DFT results

WOBr4 (space group I4, No. 79)
functional: r2SCAN+D4
net magnetization: 0.00 μB per atom

BaTi2P2O (space group P4/mmm)
functional: r2SCAN
net magnetization: 0.00 μB per atom

OsMoNb2 (space group Fm-3m, No. 225)
functional: r2SCAN
net magnetization: 0.00 μB per atom

NiSiSe (space group Pca2_1, No. 29)
functional: PBEsol
net magnetization: 0.00 μB per atom

B-Ta2O5 (space group C2/c, No. 15)
functional: r2SCAN+rVV10
net magnetization: 0.00 μB per atom

Nb5N7 (space group C2/m)
functional: r2SCAN
net magnetization: 0.00 μB per atom

SrAc2O4 (space group I-42d)
functional: r2SCAN
net magnetization: 0.00 μB per atom

LiCaH3 (space group Pm-3m)
functional: r2SCAN
net magnetization: 0.00 μB per atom

Sn5Ba (space group P6/mmm, No. 191)
functional: PBEsol
net magnetization: 0.00 μB per atom

TiLiOF3 (space group P1, No. 1)
functional: r2SCAN+D4
net magnetization: 0.00 μB per atom

SnCa6N2Se (space group P4/mmm, No. 123)
functional: HSE06
net magnetization: 0.00 μB per atom

HfMgSb (space group P4/nmm, No. 129)
functional: r2SCAN
net magnetization: 0.00 μB per atom

InBiSe3 (space group R-3m, No. 166)
functional: r2SCAN+rVV10
net magnetization: 0.00 μB per atom

PbBrCl (space group Pnma, No. 62)
functional: r2SCAN
net magnetization: 0.00 μB per atom

Pd2MnSn (space group Fm-3m)
functional: r2SCAN
net magnetization: 1.09 μB per atom
lab value: saturation moment per atom 1.05 μB

BiSrRbO3 (space group P3, No. 143)
functional: r2SCAN
net magnetization: 0.00 μB per atom

Ga3Si5P2 (space group R-3m, No. 166)
functional: r2SCAN
net magnetization: 0.00 μB per atom

Cs2ZrSnTe4 (space group P2/c)
functional: r2SCAN+rVV10
net magnetization: 0.00 μB per atom

HgZnI4 (space group Pban)
functional: vdW-DF-cx
net magnetization: 0.00 μB per atom

CuBaF (space group R-3m, No. 166)
functional: r2SCAN
net magnetization: 0.00 μB per atom

HfSb (space group P6_3/mmc, No. 194)
functional: r2SCAN+rVV10
net magnetization: 0.00 μB per atom

Na2LiAlCl6 (space group P21/c)
functional: r2SCAN
net magnetization: 0.00 μB per atom

NiSi2AsP2 (space group Imm2, No. 44)
functional: PBEsol
net magnetization: 0.00 μB per atom

Ru4TcNb4Y (space group R-3m, No. 166)
functional: r2SCAN
net magnetization: 0.00 μB per atom